DFT results

RbAg2ZnF5 (Immm); r2SCAN; CBM effective mass: 0.49 m_0
LiScNiGe (F-43m); r2SCAN; CBM effective mass: 0.89 m_0
FrMgBr3 (P63/mmc); r2SCAN+rVV10; CBM effective mass: 0.29 m_0
Gd3InS6 (Pnnm); r2SCAN; CBM effective mass: 0.69 m_0
Rb2HgF4 (I4/mmm); r2SCAN; CBM effective mass: 0.64 m_0
Ag2CuSbS4 (I-42m); HSE06 + spin-orbit coupling; CBM effective mass: 0.17 m_0
Na2PbVCl6 (R3); r2SCAN+U+rVV10; CBM effective mass: 1.20 m_0
Mg(OH)Cl (P63mc); r2SCAN+rVV10; CBM effective mass: 0.41 m_0
LiVFeSi (F-43m); r2SCAN; CBM effective mass: 0.63 m_0
Co3Sb4O6F6 (R3); r2SCAN+U; CBM effective mass: 0.60 m_0
CdAlAsSe (R3m); r2SCAN+rVV10; CBM effective mass: 0.13 m_0
PbZnBP2O9 (P-1); r2SCAN; CBM effective mass: 21.00 m_0
CsS3 (P-1); r2SCAN+rVV10; CBM effective mass: 1.80 m_0
Cu2In2O5 (Pna21); r2SCAN; CBM effective mass: 0.33 m_0
Na3OsO4(OH)2 (P21/m); r2SCAN; CBM effective mass: 12.00 m_0
Cs2TlBiF6 (Fm-3m); r2SCAN; CBM effective mass: 0.59 m_0